When Ba$_{2}$Ru$_{2}$AuB$_{2}$ (I4/mmm) is calculated with PBEsol, the formation energy is -0.37 eV/atom.